crystal; case; functional; remark; result
amorphous hydrogenated silicon carbide (a-SiC:H) containing 42 at.% hydrogen (Si₄₀C₄₄H₆₀ model); reaction Si-Si + H2S → Si-SH + H-Si of one molecule with one Si-Si bond, selected typical bond: 2.47 Å, target Si coordination: 3 C and 1 Si, leaving Si coordination: 3 C and 1 Si, angles to the bond at the leaving atom: 101°, 110°, 119°; transition-state theory on r²SCAN+rVV10; "not checked against measurements; the glass is a bond-switching model; may be several orders of magnitude too high; no tunnelling or back reaction"; "log10 of the rate constant in s⁻¹ (once the molecule is beside the bond, 25 °C) 4.6; log10 of the rate per bond in s⁻¹ (in equilibrium with the gas at 1 bar, 25 °C) -40.8"
outward hopping of O atoms at the NiSi(010) surface with Ni/Si termination; b < a < c setting, least strongly bound atom of a 10.4 nm⁻² O adlayer (6/cell), the rest staying adsorbed, lowest-energy site 2.15–4.3 Å deep → lowest-energy site ≤ 2.15 Å deep; BEEF-vdW + harmonic transition-state theory on rescaled rev-vdW-DF2 geometries and vibrations; not checked against measurements; "log10 of the rate constant in s⁻¹ (200 °C) 10.1; log10 of the rate constant in s⁻¹ (300 °C) 10.6; log10 of the rate constant in s⁻¹ (400 °C) 11.0"
inward diffusion of N at the W(100) surface; 1.2 N atoms/nm², from its most stable site on the surface to that up to 2.15 Å deep; BEEF-vdW + harmonic transition-state theory on rescaled rev-vdW-DF2 geometries and vibrations; the same calculation in rev-vdW-DF2 missed its lab check; "log10 of the rate constant in s⁻¹ (200 °C) -36.0; log10 of the rate constant in s⁻¹ (300 °C) -27.5; log10 of the rate constant in s⁻¹ (400 °C) -21.5"
C diffusion into the Al/Ru-terminated RuAl(110) surface; 1.3 C atoms/nm², from the lowest-energy site within 2.15 Å below the surface to the lowest-energy site at a depth of 2.15–4.3 Å; rev-vdW-DF2 + harmonic transition-state theory; not checked against measurements; "log10 of the rate constant in s⁻¹ (200 °C) -4.7; log10 of the rate constant in s⁻¹ (300 °C) -1.6; log10 of the rate constant in s⁻¹ (400 °C) 0.6"
a-GeS₂; reaction Ge-S + HCl → Ge-Cl + H-S of one molecule with one Ge-S bond, attack on Ge bonded to 4 S, cleaving one typical 2.22 Å bond to S that bridges 2 Ge at 106°; transition-state theory on r²SCAN+rVV10; "not checked against measurements; a learned potential made the glass; may be several orders of magnitude too high; no tunnelling or back reaction"; "log10 of the rate constant in s⁻¹ (once the molecule is beside the bond, 25 °C) -7.1; log10 of the rate per bond in s⁻¹ (in equilibrium with the gas at 1 bar, 25 °C) -8.6"
outward diffusion of O at the TiN(100) surface; the most weakly bound atom of an adsorbed layer of 5.6 O atoms/nm² (4 per cell), with the others left on the surface, from its most stable site up to 2.15 Å deep to that on the surface; rev-vdW-DF2 + harmonic transition-state theory; "not checked against measurements; a host atom moved far off its site; a lower route may have been missed"; "log10 of the rate constant in s⁻¹ (200 °C) 9.5; log10 of the rate constant in s⁻¹ (300 °C) 10.1; log10 of the rate constant in s⁻¹ (400 °C) 10.5"
inward diffusion of H at the Mo/Si-terminated tetragonal MoSi2(110) surface; the most weakly bound atom of an adsorbed layer of 9.3 H atoms/nm² (5 per cell), with the others left on the surface, from its most stable site up to 2.15 Å deep to that 2.15 to 4.3 Å deep, no tunneling; r²SCAN+rVV10 + harmonic transition-state theory on rescaled rev-vdW-DF2 geometries and vibrations; not checked against measurements; "log10 of the rate constant in s⁻¹ (200 °C) 6.4; log10 of the rate constant in s⁻¹ (300 °C) 7.6; log10 of the rate constant in s⁻¹ (400 °C) 8.4"
P diffusion into the stepped Ir(211) surface; from the most stable adsorbed state of P to its most stable absorbed state at depth ≤ 2.15 Å, at 1.4 atoms/nm²; RPBE + harmonic transition-state theory on rescaled rev-vdW-DF2 geometries and vibrations; "not checked against measurements; the saddle leads to a state with a displaced host atom"; "log10 of the rate constant in s⁻¹ (200 °C) -15.5; log10 of the rate constant in s⁻¹ (300 °C) -10.6; log10 of the rate constant in s⁻¹ (400 °C) -7.2"
inward hopping of F at the Sc termination of ScSi(010); axes c < a < b, 1.7 F atoms/nm², from the most stable surface site to the most stable site within 2.15 Å below the surface; RPBE + harmonic transition-state theory on rescaled rev-vdW-DF2 geometries and vibrations; "not checked against measurements; the saddle leads to a state with a displaced host atom"; "log10 of the rate constant in s⁻¹ (200 °C) -27.1; log10 of the rate constant in s⁻¹ (300 °C) -20.2; log10 of the rate constant in s⁻¹ (400 °C) -15.4"
hydrogen diffusion from below toward the θ-CuAl₂(001) surface with Al termination; from the most stable absorbed state of H at depth 2.15–5 Å to that at depth ≤ 2.15 Å, at 1.4 atoms/nm², tunneling ignored; r²SCAN+rVV10 + harmonic transition-state theory on rescaled rev-vdW-DF2 geometries and vibrations; not checked against measurements; "log10 of the rate constant in s⁻¹ (200 °C) 10.1; log10 of the rate constant in s⁻¹ (300 °C) 10.6; log10 of the rate constant in s⁻¹ (400 °C) 11.0"
F migration at Nb(110) (toward the bulk); from the most stable adsorbed state of F to its most stable absorbed state at depth ≤ 2.15 Å, at 1.6 atoms/nm²; r²SCAN+rVV10 + harmonic transition-state theory on rescaled rev-vdW-DF2 geometries and vibrations; not checked against measurements; "log10 of the rate constant in s⁻¹ (200 °C) -28.6; log10 of the rate constant in s⁻¹ (300 °C) -21.5; log10 of the rate constant in s⁻¹ (400 °C) -16.5"
outward hopping of B atoms at the TiSi(210) surface with Si/Ti termination; axes b < c < a, 1.0 B atoms/nm², from its most stable site 2.15 to 4.3 Å deep to that up to 2.15 Å deep; r²SCAN+rVV10 + harmonic transition-state theory on rescaled rev-vdW-DF2 geometries and vibrations; not checked against measurements; "log10 of the rate constant in s⁻¹ (200 °C) -7.1; log10 of the rate constant in s⁻¹ (300 °C) -3.6; log10 of the rate constant in s⁻¹ (400 °C) -1.2"